formula; space group; method; reflectance (450 nm) [%]; reflectance (550 nm) [%]; reflectance (633 nm) [%]; reflectance (650 nm) [%]
InIr₆B₅; C2/m, no. 12; r²SCAN; 47; 50; 51; 51
Ti₇SiN₈; Fm3̄m, no. 225; r²SCAN; 35; 66; 73; 74
AgPt₅; P4/mmm, no. 123; r²SCAN; 68; 73; 76; 76
Pt₄Ni₃Sb; I4/mmm, no. 139; r²SCAN; 58; 60; 62; 62
Rh₄MgSc₂Y; R3̄m, no. 166; r²SCAN; 35; 47; 58; 60
Pd2Ge; P4/nmm; r²SCAN; 49; 53; 62; 64
Al₃NiCa; I4mm, no. 107; r²SCAN; 54; 49; 65; 66
La2Pd4CuSb3; P-4m2; r²SCAN; 40; 47; 45; 45
Ga₄Pd₄La₃; Immm, no. 71; r²SCAN; 51; 52; 54; 55
RhRu₄Zr₅; P4/mmm, no. 123; r²SCAN; 46; 47; 52; 53
ZnAg₈Ca₃; R3m, no. 160; r²SCAN; 63; 73; 79; 80
Zr8Ti; I4/mmm; r²SCAN; 53; 54; 60; 61
PtCoTe₄; P2/m, no. 10; r2SCAN+rVV10; 54; 58; 55; 55
Zr10CuSn7; P-31m; r²SCAN; 45; 48; 48; 49
Al₁₆Co₃Y₄; P4/mmm, no. 123; r²SCAN; 53; 54; 53; 52
In₂Ca₅; R3̄m, no. 166; r²SCAN; 46; 51; 56; 56
AlZn₇; I4/mmm, no. 139; r²SCAN; 72; 90; 96; 96
Zn₃Pd₈As₂; Cmmm, no. 65; r²SCAN; 51; 54; 59; 60
Pt₆PdSr₃B₂; R3̄m, no. 166; r²SCAN; 47; 53; 60; 61
GaZn₂Ca₄; R3̄m, no. 166; r²SCAN; 56; 58; 68; 71
AuZr₃S; Cmcm, no. 63; r²SCAN; 49; 53; 56; 57
NdCo2Si2; I4/mmm; r²SCAN; 37; 41; 42; 45
Au₅Ba; R32, no. 155; r²SCAN; 40; 51; 62; 64
Pt₂DySi₂; P4/nmm, no. 129; r²SCAN; 35; 42; 47; 49